1. Tl₄BSe₃Br (R3m): DD-r2SCANH with spin-orbit coupling E_g^dir − E_g (DD-r2SCANH) 0.31 eV
2. ordered Mg₀.₅Cd₀.₅O (R3̄m): DD-r2SCANH with spin-orbit coupling E_g^dir − E_g (DD-r2SCANH) 0.49 eV
3. KLiZnS₂ (I4̄m2): DD-r2SCANH with spin-orbit coupling E_g^dir − E_g (DD-r2SCANH) 0.04 eV
4. CsRbHfCl₆ (P3m1): DD-r2SCANH with spin-orbit coupling E_g^dir − E_g (DD-r2SCANH) 0.00 eV
5. PbLuCuS₃ (Cmcm): DD-r2SCANH with spin-orbit coupling E_g^dir − E_g (DD-r2SCANH) 0.41 eV
6. AlSbO₄ (aluminum antimonate) (P2/c): DD-r2SCANH with spin-orbit coupling E_g^dir − E_g (DD-r2SCANH) 0.00 eV
7. NaCaIrH6 (F-43m): DD-r2SCANH with spin-orbit coupling E_g^dir − E_g (DD-r2SCANH) 0.06 eV
8. Na₂PbSnF₆ (R3): DD-r2SCANH with spin-orbit coupling E_g^dir − E_g (DD-r2SCANH) 0.00 eV